Crystal  Symmetry  System  Method  Remark  Result
Ag₂HgSnS₂Se₂  Fmm2  -  r²SCAN  -  formation energy -0.3 eV per atom
SrAg2Zn2  P4/nmm  (100) surface, 6.7 Å film  HSE  doubtful  work function 3.4 eV
Rh4Ni  Immm  (001) surface, 6.6 Å film  MS0  doubtful  magnetic moment 0.7 μB per atom
Ba3ZnN2O  P4/mmm  -  HSE  -  calculated widest gap near the Fermi level 1.289 eV; calculated gap between filled and empty levels 1.289 eV
W₆Si₃CN₂  P2  -  HSE  -  calculated band gap 0.0 eV
ScIn₃GaN₅  Imm2  (100) surface plane, film thickness 6.9 Å  r²SCAN  doubtful: the cells may differ in a second way, such as a distortion that only some of them made, so their differences needn't come from the stated change  surface energy 1.5 J/m²
Co₂AgAl₄  R3m  Fe_Co (3-fold site), 1-in-8 replacement  GGA-PBEsol  -  density of states within about 0.4 eV of the Fermi level 0.659 states/eV per atom; spin polarisation near the Fermi level -28.20 %; net spin moment of the cell 6.97 μB; largest spin moment on one atom 2.519 μB
Y₂RuIr₃Ga₄  P4̄m2  neutral Ir_Ga (site 1 of 3), 30 atoms per supercell  r2SCAN+SOC  -  density of states within about 0.4 eV of the Fermi level 0.550 states/eV per atom
Bi₂Ge₃O₉  P6₃/m  Ti_Bi, 1-in-4 replacement  HISS  -  calculated gap between filled and empty levels 4.070 eV; net spin moment of the cell 1 μB; largest spin moment on one atom 0.730 μB
CoCu₆  R3̄m  -  MEAM (force field)  -  elastic constant C44 44.91 GPa; Poisson's ratio (Hill average) 0.341; longitudinal speed of sound in a polycrystal 5.070 km/s; transverse speed of sound in a polycrystal 2.491 km/s; elastic Debye temperature 366.5 K
SrMg₁₁Pt  C2/m  La_Sr, 1-in-4 replacement  vdW-DF-C09  doubtful: it includes the strain energy of another functional's geometry  substitution energy -0.1 eV
Zn5S3Se2  C2  -  GGA-PBEsol  -  formation energy -0.8 eV per atom
SnSb₃  Pmm2  Si_Sb (next to 2 Sb and 4 Sn), 1-in-24 replacement  SCAN+rVV10  doubtful: the cells may differ in a second way, such as a distortion that only some of them made, so their differences needn't come from the stated change  density of states within about 0.4 eV of the Fermi level 0.442 states/eV per atom
Pb₃S₂Se  P2₁/m  -  PET-MAD-S 1.6 (machine-learned potential)  -  formation energy -0.7 eV per atom
Ge2PtS2Te2  C2/m  sheet, 1 layer  r2SCAN+D3(BJ)  -  cleavage energy 0.4 J/m²
Ta₂Mo  P3̄m1  Zr_Ta (next to 6 Mo and 2 Ta), 1-in-24 replacement  HSE  -  density of states within about 0.4 eV of the Fermi level 0.814 states/eV per atom
Ag₆Al  R3̄  neutral Ag_Al, aluminum-rich, 28 atoms/cell  GGA-PBEsol  -  formation energy 0.5 eV
Zr₃Ti₂Zn  -  (110) slab, around 9 angstroms thick, outermost titanium swapped out for hafnium  r²SCAN  -  calculated band gap 0.0 eV
GaS  R3̄m  Ge_S, 1-in-14 replacement  HSE  -  calculated gap between filled and empty levels 1.013 eV
RaThN₂  P6₃/mmc  neutral V_Th, pure-element reservoirs, 32-atom supercell  GGA-PBEsol  -  formation energy 9.8 eV
CaGa₃Al  I4mm  neutral V_Ca, 25 atoms per supercell  MS1  -  density of states within about 0.4 eV of the Fermi level 0.277 states/eV per atom
HfTiAuCu  P4mm  -  GGA-PBEsol  -  density of states within about 0.4 eV of the Fermi level 0.549 states/eV per atom; shear modulus (Hill average) 68.40 GPa; Young's modulus (Hill average) 178.3 GPa; elastic constant C11 202.9 GPa; elastic constant C12 122.0 GPa; elastic constant C13 122.5 GPa
Tm₂Pd₂In  P4/mbm  -  mTASK  -  magnetic moment 0.6 μB per atom
BeCN₂  I4̄2d  (110) surface plane, film thickness 10.9 Å  HSEsol  -  electron affinity 1.7 eV
MgBi₂Te₄  -  two-dimensional crystal  PBEsol+D3  -  ionization energy 5.3 eV
Ca₂SnO₄  Pbam  (100) surface plane, film thickness 14.3 Å  HSE12s  -  electron affinity 3.6 eV
CrCo5  Cm  (010) surface, 7.4 Å film  r²SCAN  doubtful  density of states within about 0.2 eV of the Fermi level 0.825 states/eV per atom
NaBTiO4  I-4  Zn substituting for B, 1 in 5  r²SCAN  -  lattice constant a 4.940 Å; lattice constant c 7.577 Å; mean distance from the doped site to its 4 nearest neighbours 1.910 Å; change in volume per atom 4.817 %
LaAuS₂  Pbcm  Zr_La, 1-in-8 replacement  GGA-PBEsol  -  substitution energy 2.6 eV
CrZrTaC3  Imm2  (010) surface, 8.9 Å film  MACE-MPA-0 (machine-learned potential)  -  surface energy 1.7 J/m²
Zr₃AlC₂ MAX phase  -  S_C, 1-in-12 replacement  r²SCAN  -  lattice constant a 3.362 Å; lattice constant c 19.89 Å; mean distance from the doped site to its 6 nearest neighbours 2.480 Å; change in volume per atom 1.375 %
VW₃Cr₄  P4/mmm  (110) surface plane, film thickness 6.3 Å  r2SCAN+rVV10  -  density of states within about 0.2 eV of the Fermi level 1.101 states/eV per atom